Computed values

Crystal; Symmetry; Case; Functional; Calculated band gap [eV]
titanium silver antimonide TiAg2Sb; P4/mmm, tetragonal; on the lattice of TiCu2Sb; r²SCAN+SOC; 0.00
thortveitite-type Sc2Si2O7; -; +3% biaxial strain in the (100) plane, other dimensions held; HSE; 6.02